{"compound": "RuO4 adsorption complex on OH-covered amorphous SiO2, with 4.1 OH groups/nm²", "system": "undissociated, 0.69 molecules/nm²", "method": "HSE06-D3//r2SCAN+rVV10", "remark": "the same calculation in r2SCAN+rVV10 missed its lab check; one small patch, and a learned potential made the glass; the surface is metastable, as it has a lower form", "adsorption energy (negative if bound) [eV]": -0.70}
{"compound": "short-circuited thin-film capacitor of (001)-oriented P4mm BaTiO3 contacted by the RuO2 planes of two SrRuO3(001) electrodes", "system": "17-cation-layer film, BaO termination, biaxial epitaxial strain of -3%, SrRuO3 (cubic perovskite) strained to the film lattice, abrupt monodomain model", "method": "LDA on r2SCAN+rVV10 geometries", "remark": "the same calculation in r2SCAN+rVV10 missed its lab check; sensitive to the k-mesh; sensitive to spin; carriers spilled into the film in r2SCAN+rVV10, so barriers and fields reflect a pinned band edge, not the interface; includes any change in the interface's bonding", "change in the electron barrier on polarization switching (pointing away from the electrode minus toward it) [eV]": 1.22}
{"compound": "gas-phase reaction SiI3CH2CHCH2 → SiI2CHCHCH2 + HI", "method": "PBE0-D3(BJ)", "magnitude of the transition state's imaginary frequency [cm-1]": 552, "C-H distance in the transition state (breaking bond) [Å]": 1.467, "Si-I distance in the transition state (breaking bond) [Å]": 4.045, "I-H distance in the transition state (forming bond) [Å]": 1.842}
{"compound": "the gas-phase silylation AlH(CH3)2 + Si2Cl6 → Al(SiCl3)(CH3)2 + SiHCl3", "method": "ωB97X-D3(BJ)", "activation entropy at 298 K and 1 bar (from separated reactants, singlet path) [J/(mol K)]": -183.3, "zero-point contribution to the activation enthalpy (from separated reactants, singlet path) [kJ/mol]": 10.0}
{"compound": "CH3C(O)CC(CH)O adsorbed on Mo(110)", "method": "rev-vdW-DF2", "shortest bond from adsorbate C to surface Mo [Å]": 2.18, "shortest bond from adsorbate O to surface Mo [Å]": 2.13, "longest C-C bond length within the adsorbate [Å]": 1.50, "longest C-O bond length within the adsorbate [Å]": 1.45}
{"compound": "native copper oxide modeled as Cu2O(100) with 5.6 bridging OH nm⁻²", "system": "reaction O-H* + HfCp2Cl2 → O-Hf(C5H5)2Cl* + HCl (HfCp2Cl2 = dichlorobis(cyclopentadienyl)hafnium), 1.43 nm² surface unit cell", "method": "r2SCAN+rVV10", "remark": "this method missed its lab check on barriers", "activation barrier (from the adsorbed state) [eV]": 0.63, "transition-state energy (relative to the separated reactants) [eV]": -0.64}
{"compound": "surface reaction CH3C(C)C(C)CH3(ads) + O(ads) → CH3C(C)C(C)CH2(ads) + OH(ads) on Ru(10-11)", "method": "optB88-vdW//rev-vdW-DF2", "remark": "not checked against measurements", "reaction energy (each species adsorbed separately) [eV]": 0.74}
{"compound": "gaseous Si(OCH3)2(CH2CH2CH3)(OSi(OSiH3)3)", "method": "ωB97X-D3(BJ)", "dipole moment [D]": 2.85}
{"compound": "pristine Rh(111)", "system": "reaction aniline → NHPh* + H* (by N-H scission), 0.99 nm² periodic slab, gas held at 10 Pa", "method": "transition-state theory on optB88-vdW//r2SCAN+rVV10", "remark": "r2SCAN+rVV10 missed its lab check on sticking probabilities; its electronic state is in doubt; r2SCAN+rVV10's magnetism here may be an artefact", "Arrhenius activation energy of the reaction from the adsorbed state (250 °C) [eV]": 0.93, "log10 of the rate constant of the reaction from the adsorbed state in s⁻¹ (250 °C)": 4.7, "log10 of the reverse rate constant in s⁻¹ (250 °C)": 6.5, "log10 of the reaction probability per collision (250 °C)": 0.0}
{"compound": "Ti2Rh", "space_group": "I4/mmm", "method": "RPBE", "remark": "not checked against measurements", "electron-phonon coupling constant λ": 0.162, "transport electron-phonon coupling constant λ_tr (along a)": 0.145, "transport electron-phonon coupling constant λ_tr (along c)": 0.158, "logarithmic average phonon energy ω_log [meV]": 22.6}
{"compound": "scandium and vanadium co-doped ZrO2, monoclinic P21/c polymorph, 3.12% and 3.12% of cation sites respectively", "system": "zero pressure, one Zr30ScVO64 SQS", "method": "r2SCAN meta-GGA", "remark": "not checked against measurements", "mean optical permittivity": 4.93}
{"compound": "reaction SiHI3* → SiHI2* + I* on Si-terminated ZrSi2(021) (axes c < a < b)", "method": "rev-vdW-DF2", "remark": "not checked against measurements", "reaction energy (each species adsorbed separately) [eV]": -1.78}
{"compound": "amorphous InGaZnO4", "system": "O atom (neighbours Ga at 1.82 Å (which has 3 O), Ga at 1.96 Å (5 O), In at 2.14 Å (6 O); 3.2 Å from the defect) at an O vacancy (charge +1; the missing O was bonded to 2 In and 1 Ga; nearest metals Ga at 1.9 Å, In at 2.1 Å, In at 3.0 Å, Ga at 3.7 Å and Ga at 3.7 Å)", "method": "LAK on r2SCAN geometries", "remark": "not checked against measurements; a learned potential made the glass; it may ionize in a larger cell; this form is never the stable one in HSE06", "isotropic ¹⁷O hyperfine coupling [MHz]": -39.7, "principal ¹⁷O hyperfine value (smallest in size) [MHz]": -32.1, "principal ¹⁷O hyperfine value (middle in size) [MHz]": -32.6, "principal ¹⁷O hyperfine value (largest in size) [MHz]": -54.4}
{"compound": "hydroxylated (-111) surface of monoclinic HfO2 with 2.3 terminal and 2.3 bridging OH groups per nm²", "system": "C atom (bonded to 3 H and C) of intact adsorbed BuPO3H2, coverage 0.76 × 10¹⁴ cm⁻²", "method": "r2SCAN ΔSCF on r2SCAN+rVV10 geometries", "remark": "not checked against measurements; at best metastable, as a reacted form is lower", "core-level C 1s binding-energy shift (relative to C bonded to 3 H and C in gaseous BuPO3H2) [eV]": -0.93, "initial-state part of the C 1s shift (relative to C bonded to 3 H and C in gaseous BuPO3H2) [eV]": 0.15, "final-state (screening) part of the C 1s shift (relative to C bonded to 3 H and C in gaseous BuPO3H2) [eV]": -1.08}
{"compound": "gas-phase reaction BiPh3 + H2O → BiPh2(OH) + C6H6", "method": "PBE0-D3(BJ)", "remark": "not checked against measurements", "reaction enthalpy at 298 K [kJ/mol]": -19.4, "reaction entropy at 298 K and 1 bar [J/(mol K)]": 23}
{"compound": "the reaction Mo((CH3)3CN)2* → Mo(CH3C(CH2)(CH3)N)((CH3)3CN)* + H* on Si-terminated hexagonal MoSi2(10-11)", "method": "rev-vdW-DF2", "remark": "this method missed its lab check", "activation barrier from the adsorbed reactant [eV]": 1.36}
{"compound": "interstitial oxygen in amorphous indium zinc oxide (In:Zn = 1:1)", "system": "charge -2, as an oxide ion, with O bonded to Zn at 1.99 Å, In at 2.14 Å, In at 2.33 Å, In at 2.40 Å", "method": "r2SCAN meta-GGA", "remark": "a learned potential made the glass", "highest harmonic wavenumber of the defect's atoms, with the host held [cm-1]": 461, "Bader charge of that O [e]": -1.30}
{"compound": "Σ77 (645)[11-2] symmetric tilt grain boundary in CsCl-type RuAl", "method": "DFT (PBEsol)", "remark": "not checked against measurements", "grain boundary energy [J/m²]": 1.509}
{"compound": "the aqueous equilibrium [Ga(H2O)6]³⁺ + C2H8N2 ⇌ [Ga(C2H8N2)(H2O)4]³⁺ + 2 H2O", "system": "ligand, in any protonation state: ethylenediamine", "method": "ωB97M-V/SMD//B3LYP-D4 with no outer waters", "remark": "this method missed its lab check; the method's mean absolute error on like measurements is 8.1 log units", "log10 of the binding constant at 25 °C": 17.9, "standard Gibbs energy of reaction at 25 °C [kJ/mol]": -102.4}
{"compound": "wurtzite GaN", "space_group": "P63mc", "system": "Ga on N's site, in its lowest form at each charge", "method": "DD-r2SCAN", "remark": "not checked against measurements", "lowest principal value of the elastic dipole (positive if it expands the crystal) (charge -1, Fermi level at the valence band top) [eV]": 18.3, "middle principal value of the elastic dipole (positive if it expands the crystal) (charge -1, Fermi level at the valence band top) [eV]": 26.5, "highest principal value of the elastic dipole (positive if it expands the crystal) (charge -1, Fermi level at the valence band top) [eV]": 31.3}
{"compound": "(0001) GaN capped with Al2O3", "system": "O atom (bonded to 3 Al at 1.81 to 1.85 Å; 2.6 Å from the defect's centre; 5.0 Å into the amorphous Al2O3 from the interface at the Ga face (0001) of GaN) at an O vacancy (charge +2; 3.6 Å into the amorphous Al2O3 from the interface at the Ga face (0001) of GaN) in a stack", "method": "r2SCAN ΔSCF on HSE06 geometries", "remark": "atoms' shifts narrowly missed their lab check; one small model of the interface; the glass has partly ordered; includes a wider rearrangement of the stack", "core-level O 1s binding-energy shift (relative to the same atom without the defect) [eV]": 1.38}
{"compound": "clean, fully strained Si0.5Ge0.5(001)-2×1, lattice-matched in plane to Si (strain −2.0%)", "system": "reaction P (adatom) + Si (top layer) → P (top layer) + Si (adatom) (an adatom's exchange into the top layer), surface cell area 2.36 nm²", "method": "transition-state theory on rev-vdW-DF2//r2SCAN+rVV10", "remark": "not checked against measurements; one random arrangement of the alloy", "log10 of the rate constant of crossing the barrier in s⁻¹ (400 °C)": 6.8, "log10 of the rate constant of crossing the barrier in s⁻¹ (600 °C)": 8.2, "log10 of the rate constant of crossing the barrier in s⁻¹ (800 °C)": 9.1, "log10 of the rate constant of crossing the barrier in s⁻¹ (1000 °C)": 9.8}
{"compound": "wz-AlN with a cation-site Y concentration of 41.7%", "system": "cell relaxed to zero stress, single Al28Y20N48 SQS, all units switched together via the layered hexagonal phase", "method": "DFT (PBEsol)", "remark": "not checked against measurements", "switching barrier [meV per formula unit]": 124.2, "energy of the reversed state relative to the start, with the dopants left in place [meV per formula unit]": -8.7}
{"compound": "adsorbate-free α-Al2O3(0001)", "system": "ordered monolayer of the alcohol C4H10O (R-OH → RO* + H*, R = butyl, H* on a surface anion), surface density 2.56 molecules per nm², 1 in each cell", "method": "optB88-vdW on rev-vdW-DF2 geometries", "remark": "this kind of calculation missed its lab check; such changes were mostly too negative", "change in work function on coating (the step in the vacuum level, with no band bending) [eV]": -0.55}
{"compound": "N on O's site in amorphous Ga-Zn oxide (Ga:Zn = 1:1)", "system": "at an O site originally bonded to Ga at 1.80 Å, Zn at 1.85 Å, Zn at 1.96 Å", "method": "HISS", "remark": "a learned potential made the glass; not checked against measurements, and a related check on crystals missed; one site in one model", "reaction energy of filling the O vacancy (negative if favourable) (from ½N2, charge 0 when empty and -1 when filled, Fermi level at the conduction band minimum) [eV]": -0.11, "reaction energy of filling the O vacancy (negative if favourable) (from ½N2, charge +2 when empty and -1 when filled, Fermi level at the conduction band minimum) [eV]": -2.38}
{"compound": "1T-SnS2 (monolayer, free-standing), defect: Bi adatom", "method": "r2SCAN+rVV10+SOC", "remark": "depends on the cell's size; such values missed their lab check", "transition level above valence band (0/-1) [eV]": 1.95, "transition level below conduction band (0/-1) [eV]": 0.01, "transition level relative to the vacuum level (0/-1) [eV]": -5.16}
{"compound": "gaseous SiCl3(OPh)", "system": "name: trichloro(phenoxy)silane", "method": "binary-encounter-Bethe (BEB) theory on Hartree-Fock orbitals with an ωB97M-V threshold", "remark": "not checked against measurements", "peak total electron-impact ionization cross section [Å²]": 23.9, "electron energy at the peak of the ionization cross section [eV]": 76}
{"compound": "the gas-phase dissociation NbO2 → NbO + O", "method": "r2SCAN-D4//ωB97X-D3(BJ)", "remark": "not checked against measurements", "bond dissociation energy at 0 K [eV]": 6.64}
{"compound": "alpha-GeTe", "space_group": "R3m", "system": "Se on Te's site", "method": "r2SCAN+rVV10", "Bader charge of the Se atom (defect charge 0) [e]": -0.66}
{"compound": "silicon (Si)", "system": "substitutional C atom complexed with Cl at an interstitial site, charge +1, C1 symmetry, local vibrational mode: the highest of 3, mainly a stretch of Si-C", "method": "r2SCAN meta-GGA", "harmonic wavenumber [cm-1]": 670, "harmonic wavenumber (64-site cell, one k-point) [cm-1]": 653, "harmonic wavenumber (¹³C in place of ¹²C at the defect's C) [cm-1]": 650, "harmonic wavenumber (³⁰Si in place of ²⁸Si at a Si 1.93 Å from the defect's C) [cm-1]": 667}
{"compound": "H-covered InN(0001)", "system": "reaction SiH4(g) + H* → SiH3* + H2(g) (exchange with a surface group; the molecule's Si atom gives one of its own H atoms to the leaving group, and takes the surface's) at a surface In atom, H on three top atoms in four, 1.30 nm² cell", "method": "ωB97M-V//r2SCAN+rVV10", "remark": "not checked against measurements", "adsorption energy before reaction (negative if bound) [eV]": -0.55, "reaction energy (from the separated reactants to the separated products) [eV]": -0.32, "reaction energy (from the separated reactants to the adsorbed products, before desorption) [eV]": -0.54, "desorption energy of the gaseous product [eV]": 0.22}
{"compound": "AlClI* dissociation to AlCl* + I* on the Al3Sc(111) surface exposing both Al and Sc", "method": "harmonic transition-state theory on RPBE//rev-vdW-DF2", "log10 of the forward rate constant in s⁻¹ (200 °C)": 12.0, "log10 of the forward rate constant in s⁻¹ (300 °C)": 12.1, "log10 of the forward rate constant in s⁻¹ (400 °C)": 12.2, "log10 of the backward rate constant in s⁻¹ (300 °C, per site at unit coverages)": 9.7}